Simulation summary

Task: estimate the LDA result for Ti2CN in R-3m.
Answer: DOS near E_F (about ±0.4 eV) 0.321 states/eV per atom

Q: What does rSCAN give for W₃GeSi₅ in Cm?
A: The DOS near E_F (about ±0.4 eV) is 0.115 states/eV per atom.